First-principles data

We ran r2SCAN on monoclinic K₂Cd₂OSe₂ (No. 12) (+3% biaxial strain parallel to (010), zero out-of-plane strain) and found that its energy relative to the unstrained cell is 8.619 meV/atom and its mean in-plane stress, positive in tension is 1.696 GPa. We ran PBEsol on monoclinic Cu₂ZnGeTe₃S (No. 8) (uniaxially strained by +1.2% along [010]) and found that its energy relative to the unstrained cell is 0.816 meV/atom and its uniaxial stress, positive in tension is 0.899 GPa.